a collision-limit estimate on PBE0-D3(BJ) gives the gas-phase reaction Fe(allyl)2 → Fe(allyl) + allyl (remark: not checked against measurements; a ground state's spin is unsure) a log10 of the upper-bound first-order rate constant (s⁻¹) in the high-pressure limit at 200 °C of -14.6, a log10 of the upper-bound first-order rate constant (s⁻¹) in the high-pressure limit at 300 °C of -8.6 and a log10 of the upper-bound first-order rate constant (s⁻¹) in the high-pressure limit at 400 °C of -4.3.

a collision-limit estimate on ωB97M(2)//PBE0-D3(BJ) gives the gas-phase reaction Ti(C5Me5)(OtBu)3 → Ti(C5Me5)(OtBu)2 + OtBu (remark: not checked against measurements) a log10 of the upper-bound first-order rate constant (s⁻¹) in the high-pressure limit at 200 °C of -20.2, a log10 of the upper-bound first-order rate constant (s⁻¹) in the high-pressure limit at 300 °C of -13.0 and a log10 of the upper-bound first-order rate constant (s⁻¹) in the high-pressure limit at 400 °C of -8.0.

a collision-limit estimate on PBE0-D3(BJ) gives the gas-phase reaction TaF5(OMe2) → TaF5 + Me2O (remark: not checked against measurements) a log10 of the upper-bound first-order rate constant (s⁻¹) in the high-pressure limit at 200 °C of 7.3, a log10 of the upper-bound first-order rate constant (s⁻¹) in the high-pressure limit at 300 °C of 9.1 and a log10 of the upper-bound first-order rate constant (s⁻¹) in the high-pressure limit at 400 °C of 10.3.

a collision-limit estimate on ωB97M(2)//PBE0-D3(BJ) gives the gas-phase reaction Pd(dmap)2 → Pd(dmap) + dmap (dmap: 1-dimethylamino-2-propoxo) (remark: not checked against measurements; far from the other functionals) a log10 of the upper-bound first-order rate constant (s⁻¹) in the high-pressure limit at 200 °C of -25.3, a log10 of the upper-bound first-order rate constant (s⁻¹) in the high-pressure limit at 300 °C of -16.9 and a log10 of the upper-bound first-order rate constant (s⁻¹) in the high-pressure limit at 400 °C of -11.0.

a collision-limit estimate on CCSD(T)//PBE0-D3(BJ) predicts that the gas-phase reaction WCl4(OH)2 → WCl4(OH) + OH (remark: not checked against measurements) has a log10 of the upper-bound first-order rate constant (s⁻¹) in the high-pressure limit at 200 °C of -13.1, a log10 of the upper-bound first-order rate constant (s⁻¹) in the high-pressure limit at 300 °C of -7.6 and a log10 of the upper-bound first-order rate constant (s⁻¹) in the high-pressure limit at 400 °C of -3.7.

a collision-limit estimate on PBE0-D3(BJ) gives the gas-phase reaction Sb(nPr)3 → Sb(nPr)2 + nPr (remark: not checked against measurements) a log10 of the upper-bound first-order rate constant (s⁻¹) in the high-pressure limit at 200 °C of -4.7, a log10 of the upper-bound first-order rate constant (s⁻¹) in the high-pressure limit at 300 °C of -0.3 and a log10 of the upper-bound first-order rate constant (s⁻¹) in the high-pressure limit at 400 °C of 2.9.

a collision-limit estimate on r2SCAN-D4//PBE0-D3(BJ) gives the gas-phase reaction La(iBu)Cl2 → LaCl2 + iBu (remark: not checked against measurements) a log10 of the upper-bound first-order rate constant (s⁻¹) in the high-pressure limit at 200 °C of -9.3, a log10 of the upper-bound first-order rate constant (s⁻¹) in the high-pressure limit at 300 °C of -4.2 and a log10 of the upper-bound first-order rate constant (s⁻¹) in the high-pressure limit at 400 °C of -0.7.

a collision-limit estimate on ωB97M-V//PBE0-D3(BJ) gives the gas-phase reaction PF3 → PF2 + F (remark: not checked against measurements) a log10 of the upper-bound first-order rate constant (s⁻¹) in the high-pressure limit at 200 °C of -42.9, a log10 of the upper-bound first-order rate constant (s⁻¹) in the high-pressure limit at 300 °C of -32.3 and a log10 of the upper-bound first-order rate constant (s⁻¹) in the high-pressure limit at 400 °C of -24.9.

a collision-limit estimate on r2SCAN-D4//PBE0-D3(BJ) predicts that the gas-phase reaction Rh(EtCp)(C2H4)2 → Rh(EtCp)(C2H4) + C2H4 (remark: not checked against measurements) has a log10 of the upper-bound first-order rate constant (s⁻¹) in the high-pressure limit at 200 °C of -0.7, a log10 of the upper-bound first-order rate constant (s⁻¹) in the high-pressure limit at 300 °C of 2.7 and a log10 of the upper-bound first-order rate constant (s⁻¹) in the high-pressure limit at 400 °C of 5.0.

a collision-limit estimate on r2SCAN-D4//PBE0-D3(BJ) gives the gas-phase reaction La(iPrCp)3 → La(iPrCp)2 + iPrCp (remark: not checked against measurements) a log10 of the upper-bound first-order rate constant (s⁻¹) in the high-pressure limit at 200 °C of -22.5, a log10 of the upper-bound first-order rate constant (s⁻¹) in the high-pressure limit at 300 °C of -14.8 and a log10 of the upper-bound first-order rate constant (s⁻¹) in the high-pressure limit at 400 °C of -9.4.

a collision-limit estimate on ωB97M-V//PBE0-D3(BJ) gives the gas-phase reaction Ti(C5Me5)(NH2)3 → Ti(C5Me5)(NH2)2 + NH2 (remark: not checked against measurements) a log10 of the upper-bound first-order rate constant (s⁻¹) in the high-pressure limit at 200 °C of -15.3, a log10 of the upper-bound first-order rate constant (s⁻¹) in the high-pressure limit at 300 °C of -9.4 and a log10 of the upper-bound first-order rate constant (s⁻¹) in the high-pressure limit at 400 °C of -5.3.

a collision-limit estimate on PBE0-D3(BJ) gives the gas-phase reaction Ga(dmae) → Ga + dmae (dmae: 2-dimethylaminoethoxo) (remark: not checked against measurements) a log10 of the upper-bound first-order rate constant (s⁻¹) in the high-pressure limit at 200 °C of -27.7, a log10 of the upper-bound first-order rate constant (s⁻¹) in the high-pressure limit at 300 °C of -19.9 and a log10 of the upper-bound first-order rate constant (s⁻¹) in the high-pressure limit at 400 °C of -14.4.

a collision-limit estimate on ωB97M-V//PBE0-D3(BJ) gives the gas-phase reaction BH2(NH2) → BH2 + NH2 (remark: not checked against measurements) a log10 of the upper-bound first-order rate constant (s⁻¹) in the high-pressure limit at 200 °C of -47.6, a log10 of the upper-bound first-order rate constant (s⁻¹) in the high-pressure limit at 300 °C of -36.1 and a log10 of the upper-bound first-order rate constant (s⁻¹) in the high-pressure limit at 400 °C of -27.9.

a collision-limit estimate on PBE0-D3(BJ) predicts that the gas-phase reaction GaMe2F → GaMe2 + F (remark: not checked against measurements) has a log10 of the upper-bound first-order rate constant (s⁻¹) in the high-pressure limit at 200 °C of -43.8, a log10 of the upper-bound first-order rate constant (s⁻¹) in the high-pressure limit at 300 °C of -33.2 and a log10 of the upper-bound first-order rate constant (s⁻¹) in the high-pressure limit at 400 °C of -25.8.

a collision-limit estimate on ωB97M(2)//PBE0-D3(BJ) gives the gas-phase reaction SiF3(NHMe) → SiF3 + NHMe (remark: not checked against measurements) a log10 of the upper-bound first-order rate constant (s⁻¹) in the high-pressure limit at 200 °C of -33.2, a log10 of the upper-bound first-order rate constant (s⁻¹) in the high-pressure limit at 300 °C of -24.1 and a log10 of the upper-bound first-order rate constant (s⁻¹) in the high-pressure limit at 400 °C of -17.7.

a collision-limit estimate on PBE0-D3(BJ) predicts that the gas-phase reaction Ti(NMe2)2 → Ti(NMe2) + NMe2 (remark: not checked against measurements) has a log10 of the upper-bound first-order rate constant (s⁻¹) in the high-pressure limit at 200 °C of -17.6, a log10 of the upper-bound first-order rate constant (s⁻¹) in the high-pressure limit at 300 °C of -11.1 and a log10 of the upper-bound first-order rate constant (s⁻¹) in the high-pressure limit at 400 °C of -6.6.

a collision-limit estimate on ωB97M(2)//PBE0-D3(BJ) predicts that the gas-phase reaction SbMe → Sb + Me (remark: not checked against measurements) has a log10 of the upper-bound first-order rate constant (s⁻¹) in the high-pressure limit at 200 °C of -7.2, a log10 of the upper-bound first-order rate constant (s⁻¹) in the high-pressure limit at 300 °C of -3.2 and a log10 of the upper-bound first-order rate constant (s⁻¹) in the high-pressure limit at 400 °C of -0.3.

a collision-limit estimate on CCSD(T)//PBE0-D3(BJ) gives the gas-phase reaction SiH3(NSi2H6) → SiH2(NSi2H6) + H (NSi2H6: disilylamido) (remark: not checked against measurements) a log10 of the upper-bound first-order rate constant (s⁻¹) in the high-pressure limit at 200 °C of -24.7, a log10 of the upper-bound first-order rate constant (s⁻¹) in the high-pressure limit at 300 °C of -17.3 and a log10 of the upper-bound first-order rate constant (s⁻¹) in the high-pressure limit at 400 °C of -12.1.

a collision-limit estimate on r2SCAN-D4//PBE0-D3(BJ) gives the gas-phase reaction Cd(OEt)2 → Cd(OEt) + OEt (remark: not checked against measurements) a log10 of the upper-bound first-order rate constant (s⁻¹) in the high-pressure limit at 200 °C of -8.3, a log10 of the upper-bound first-order rate constant (s⁻¹) in the high-pressure limit at 300 °C of -3.3 and a log10 of the upper-bound first-order rate constant (s⁻¹) in the high-pressure limit at 400 °C of 0.2.

a collision-limit estimate on ωB97M-V//PBE0-D3(BJ) predicts that the gas-phase reaction GaH3(NMe3) → GaH3 + NMe3 (remark: not checked against measurements) has a log10 of the upper-bound first-order rate constant (s⁻¹) in the high-pressure limit at 200 °C of 6.1, a log10 of the upper-bound first-order rate constant (s⁻¹) in the high-pressure limit at 300 °C of 8.0 and a log10 of the upper-bound first-order rate constant (s⁻¹) in the high-pressure limit at 400 °C of 9.3.

a collision-limit estimate on ωB97M(2)//PBE0-D3(BJ) predicts that the gas-phase reaction Ca(OiPr)2 → Ca(OiPr) + OiPr (remark: not checked against measurements) has a log10 of the upper-bound first-order rate constant (s⁻¹) in the high-pressure limit at 200 °C of -25.7, a log10 of the upper-bound first-order rate constant (s⁻¹) in the high-pressure limit at 300 °C of -18.0 and a log10 of the upper-bound first-order rate constant (s⁻¹) in the high-pressure limit at 400 °C of -12.5.

a collision-limit estimate on ωB97M-V//PBE0-D3(BJ) predicts that the gas-phase reaction InMe2(OSiH3) → InMe2 + OSiH3 (remark: not checked against measurements) has a log10 of the upper-bound first-order rate constant (s⁻¹) in the high-pressure limit at 200 °C of -27.9, a log10 of the upper-bound first-order rate constant (s⁻¹) in the high-pressure limit at 300 °C of -19.8 and a log10 of the upper-bound first-order rate constant (s⁻¹) in the high-pressure limit at 400 °C of -14.1.

a collision-limit estimate on r2SCAN-D4//PBE0-D3(BJ) predicts that the gas-phase reaction BMe2(NSi2H6) → BMe2 + NSi2H6 (NSi2H6: disilylamido) (remark: not checked against measurements) has a log10 of the upper-bound first-order rate constant (s⁻¹) in the high-pressure limit at 200 °C of -37.1, a log10 of the upper-bound first-order rate constant (s⁻¹) in the high-pressure limit at 300 °C of -27.1 and a log10 of the upper-bound first-order rate constant (s⁻¹) in the high-pressure limit at 400 °C of -20.0.

a collision-limit estimate on CCSD(T)//PBE0-D3(BJ) predicts that the gas-phase reaction TaCl(NMe2)4 → TaCl(NMe2)3 + NMe2 (remark: not checked against measurements) has a log10 of the upper-bound first-order rate constant (s⁻¹) in the high-pressure limit at 200 °C of -13.6, a log10 of the upper-bound first-order rate constant (s⁻¹) in the high-pressure limit at 300 °C of -7.7 and a log10 of the upper-bound first-order rate constant (s⁻¹) in the high-pressure limit at 400 °C of -3.6.

a collision-limit estimate on r2SCAN-D4//PBE0-D3(BJ) predicts that the gas-phase reaction Sn(vinyl)Cl3 → SnCl3 + vinyl (remark: not checked against measurements) has a log10 of the upper-bound first-order rate constant (s⁻¹) in the high-pressure limit at 200 °C of -11.5, a log10 of the upper-bound first-order rate constant (s⁻¹) in the high-pressure limit at 300 °C of -6.2 and a log10 of the upper-bound first-order rate constant (s⁻¹) in the high-pressure limit at 400 °C of -2.5.

a collision-limit estimate on ωB97M(2)//PBE0-D3(BJ) gives the gas-phase reaction RhBr3 → RhBr2 + Br (remark: not checked against measurements; a ground state's spin is unsure) a log10 of the upper-bound first-order rate constant (s⁻¹) in the high-pressure limit at 200 °C of -5.1, a log10 of the upper-bound first-order rate constant (s⁻¹) in the high-pressure limit at 300 °C of -1.4 and a log10 of the upper-bound first-order rate constant (s⁻¹) in the high-pressure limit at 400 °C of 1.2.

a collision-limit estimate on ωB97M-V//PBE0-D3(BJ) gives the gas-phase reaction SnCl3(OCH2CF3) → SnCl3 + OCH2CF3 (remark: not checked against measurements) a log10 of the upper-bound first-order rate constant (s⁻¹) in the high-pressure limit at 200 °C of -13.8, a log10 of the upper-bound first-order rate constant (s⁻¹) in the high-pressure limit at 300 °C of -7.9 and a log10 of the upper-bound first-order rate constant (s⁻¹) in the high-pressure limit at 400 °C of -3.7.

a collision-limit estimate on ωB97M-V//PBE0-D3(BJ) predicts that the gas-phase reaction Sb(OiPr)3 → Sb(OiPr)2 + OiPr (remark: not checked against measurements) has a log10 of the upper-bound first-order rate constant (s⁻¹) in the high-pressure limit at 200 °C of -15.6, a log10 of the upper-bound first-order rate constant (s⁻¹) in the high-pressure limit at 300 °C of -9.4 and a log10 of the upper-bound first-order rate constant (s⁻¹) in the high-pressure limit at 400 °C of -5.0.

a collision-limit estimate on PBE0-D3(BJ) gives the gas-phase reaction NbCl4(OiPr) → NbCl4 + OiPr (remark: not checked against measurements) a log10 of the upper-bound first-order rate constant (s⁻¹) in the high-pressure limit at 200 °C of -15.2, a log10 of the upper-bound first-order rate constant (s⁻¹) in the high-pressure limit at 300 °C of -9.1 and a log10 of the upper-bound first-order rate constant (s⁻¹) in the high-pressure limit at 400 °C of -4.8.

a collision-limit estimate on ωB97M-V//PBE0-D3(BJ) predicts that the gas-phase reaction NbI3 → NbI2 + I (remark: not checked against measurements) has a log10 of the upper-bound first-order rate constant (s⁻¹) in the high-pressure limit at 200 °C of -13.7, a log10 of the upper-bound first-order rate constant (s⁻¹) in the high-pressure limit at 300 °C of -8.5 and a log10 of the upper-bound first-order rate constant (s⁻¹) in the high-pressure limit at 400 °C of -4.8.

a collision-limit estimate on PBE0-D3(BJ) gives the gas-phase reaction LaCp2(NMe2) → LaCp2 + NMe2 (remark: not checked against measurements) a log10 of the upper-bound first-order rate constant (s⁻¹) in the high-pressure limit at 200 °C of -16.7, a log10 of the upper-bound first-order rate constant (s⁻¹) in the high-pressure limit at 300 °C of -10.5 and a log10 of the upper-bound first-order rate constant (s⁻¹) in the high-pressure limit at 400 °C of -6.1.

a collision-limit estimate on ωB97M-V//PBE0-D3(BJ) gives the gas-phase reaction ScCl3(PMe3) → ScCl3 + PMe3 (remark: not checked against measurements) a log10 of the upper-bound first-order rate constant (s⁻¹) in the high-pressure limit at 200 °C of 1.9, a log10 of the upper-bound first-order rate constant (s⁻¹) in the high-pressure limit at 300 °C of 4.7 and a log10 of the upper-bound first-order rate constant (s⁻¹) in the high-pressure limit at 400 °C of 6.8.